Simulation summary

| crystal | space group | case | method | remark | ionisation energy [eV] |
|---|---|---|---|---|---|
| MgHg3Te4 | R3m, rhombohedral | (11-20) surface, 9.2 Å thick film | HSE06 | - | 5.6 |
| Pt2SSe3 | - | sheet | PBEsol | - | 5.8 |
| Ca2BiF | P21/c, monoclinic | (100) surface, 8.8 Å thick film | r2SCAN | - | 3.2 |
| MnOF2 | P21/c | (010) surface, 9.8 Å film | PBEsol | - | 6.0 |
| RaAg2SnSe4 | I222, orthorhombic | (001) surface, 8.5 Å thick film | r2SCAN | - | 5.3 |
| BeTlCl3 | C2/m, monoclinic | (110) surface, 13.5 Å thick film | HSE06 | - | 7.7 |
| barium chromate (BaCrO4) | Pnma, orthorhombic | (100) surface, 9.0 Å thick film | PBEsol | - | 5.6 |
| Ba2TiSe4 | I4/mmm, tetragonal | (100) surface, 12.3 Å thick film | optB88-vdW | doubtful: the cell's symmetry or starting geometry may have kept it from a lower structure | 4.5 |